Neutral S on the Sb site (SSb) in KSbS2 (#15) (32 atoms per supercell) was studied in PBE, where its mean radial shift ⟨Δr⟩ of the defect's first neighbours (negative if inward) equals -0.127 Å and its maximum host-atom displacement equals 0.298 Å.
A neutral N vacancy (VN) (next to 1 Hf and 5 Ti) in hafnium titanium nitride HfTi2N3 (#139) (30 atoms per supercell) was studied in PBEsol, where its mean radial shift ⟨Δr⟩ of the defect's first neighbours (negative if inward) equals 0.095 Å and its maximum host-atom displacement equals 0.103 Å.
Within PBE, a neutral In vacancy (VIn) in cadmium indium gallium oxide CdInGaO4 (#74) (28 atoms per supercell) is found to have a mean radial shift ⟨Δr⟩ of the defect's first neighbours (negative if inward) of 0.157 Å and a maximum host-atom displacement of 0.199 Å.
Within PBE, a neutral O vacancy (next to 1 Lu and 3 Y) in La2Y2Lu2O9 (P3m1) (45-atom cell) is found to have a mean radial shift ⟨Δr⟩ of the defect's first neighbours (negative if inward) of 0.008 Å and a maximum host-atom displacement of 0.073 Å.
A neutral Fe vacancy (VFe) (next to 2 Co and 10 Ni) in Fe3CoNi8 intermetallic (#10) (24 atoms per supercell) was studied in LDA, where its mean radial shift ⟨Δr⟩ of the defect's first neighbours (negative if inward) equals -0.021 Å and its maximum host-atom displacement equals 0.034 Å.
A neutral In vacancy (VIn) (site 2 of 2) in indium aluminum arsenide In2AlAs3 (#156) (24 atoms per supercell) was studied in PBE, where its mean radial shift ⟨Δr⟩ of the defect's first neighbours (negative if inward) equals -0.277 Å and its maximum host-atom displacement equals 0.320 Å.
Within r2SCAN, a neutral Be vacancy (VBe) (8-fold site) in Be5Zr intermetallic (#191) (54 atoms per supercell) is found to have a mean radial shift ⟨Δr⟩ of the defect's first neighbours (negative if inward) of 0.030 Å and a maximum host-atom displacement of 0.078 Å.
Within PBEsol, a neutral O vacancy (VO) (site 1 of 3) in ordered Ba0.2Sr0.8O (#71) (30 atoms per supercell) is found to have a mean radial shift ⟨Δr⟩ of the defect's first neighbours (negative if inward) of 0.088 Å and a maximum host-atom displacement of 0.103 Å.
Within PBE, a neutral Cr vacancy in WMo2CrN4 (P3m1) (32-atom cell) (remark: doubtful) is found to have a mean radial shift ⟨Δr⟩ of the defect's first neighbours (negative if inward) of 0.048 Å and a maximum host-atom displacement of 0.191 Å.
Within PBE, a neutral Si vacancy in Hf5Si3 (P63/mcm) (32-atom cell) is found to have a mean radial shift ⟨Δr⟩ of the defect's first neighbours (negative if inward) of 0.000 Å and a maximum host-atom displacement of 0.104 Å.
Within r2SCAN, a neutral Al vacancy (VAl) (site 1 of 3) in ordered Ga0.4Al0.6Sb (#8) (30 atoms per supercell) is found to have a mean radial shift ⟨Δr⟩ of the defect's first neighbours (negative if inward) of -0.260 Å and a maximum host-atom displacement of 0.269 Å.
A neutral Si vacancy (VSi) in niobium silicide NbSi2 (#153) (27 atoms per supercell) was studied in PBE, where its mean radial shift ⟨Δr⟩ of the defect's first neighbours (negative if inward) equals -0.025 Å and its maximum host-atom displacement equals 0.097 Å.
A neutral Se vacancy (next to 3 Hf) in HfZrSe4 (P-3m1) (24-atom cell) was studied in PBE+D3(BJ), where its mean radial shift ⟨Δr⟩ of the defect's first neighbours (negative if inward) equals 0.056 Å and its maximum host-atom displacement equals 0.057 Å.
Within PBEsol, a neutral O vacancy (VO) (next to 2 Nb) in strontium niobium titanium oxide Sr2NbTiO6 (#123) (30 atoms per supercell) is found to have a mean radial shift ⟨Δr⟩ of the defect's first neighbours (negative if inward) of -0.086 Å and a maximum host-atom displacement of 0.145 Å.
Within r2SCAN, neutral Al on the In site (AlIn) in cadmium aluminum indium telluride CdAlInTe4 (#82) (35 atoms per supercell) is found to have a mean radial shift ⟨Δr⟩ of the defect's first neighbours (negative if inward) of -0.167 Å and a maximum host-atom displacement of 0.168 Å.
A neutral Zr vacancy (VZr) in zirconium molybdenum nitride ZrMoN2 (#187) (36 atoms per supercell) was studied in PBEsol, where its mean radial shift ⟨Δr⟩ of the defect's first neighbours (negative if inward) equals 0.062 Å and its maximum host-atom displacement equals 0.073 Å.
A neutral Te vacancy in NaSbTe2 (R-3m) (28-atom cell) was studied in PBEsol, where its mean radial shift ⟨Δr⟩ of the defect's first neighbours (negative if inward) equals -0.069 Å and its maximum host-atom displacement equals 0.315 Å.
A neutral I vacancy (VI) in LaOI (#129) (24 atoms per supercell) was studied in PBE+D3(BJ), where its mean radial shift ⟨Δr⟩ of the defect's first neighbours (negative if inward) equals -0.008 Å and its maximum host-atom displacement equals 0.027 Å.
Within PBEsol, a neutral Hf vacancy (VHf) in hafnium zirconium niobium oxide Hf2ZrNbO8 (#38) (24 atoms per supercell) is found to have a mean radial shift ⟨Δr⟩ of the defect's first neighbours (negative if inward) of 0.294 Å and a maximum host-atom displacement of 1.026 Å.
Within r2SCAN, a neutral Li vacancy (site 1 of 2) in hexagonal LiO (P63/mmc) (32-atom cell) is found to have a mean radial shift ⟨Δr⟩ of the defect's first neighbours (negative if inward) of 0.081 Å and a maximum host-atom displacement of 0.121 Å.
Within PBE, neutral In on the Ga site (InGa) in indium gallium oxide InGaO3 (#161) (40 atoms per supercell) is found to have a mean radial shift ⟨Δr⟩ of the defect's first neighbours (negative if inward) of 0.115 Å and a maximum host-atom displacement of 0.149 Å.
Within PBEsol, a neutral Zr vacancy (VZr) (site 3 of 3) in hafnium zirconium niobium nitride HfZr3NbN5 (#8) (30 atoms per supercell) is found to have a mean radial shift ⟨Δr⟩ of the defect's first neighbours (negative if inward) of 0.068 Å and a maximum host-atom displacement of 0.132 Å.
Within r2SCAN, a neutral O vacancy (site 7 of 8) in HfZr2TiO8 (Cm) (36-atom cell) is found to have a mean radial shift ⟨Δr⟩ of the defect's first neighbours (negative if inward) of 0.024 Å and a maximum host-atom displacement of 0.100 Å.
A neutral Ru vacancy (next to 2 Ge, 6 Ru and 5 Si) in Ru4GeSi3 (R3) (32-atom cell) was studied in PBEsol, where its mean radial shift ⟨Δr⟩ of the defect's first neighbours (negative if inward) equals -0.066 Å and its maximum host-atom displacement equals 0.217 Å.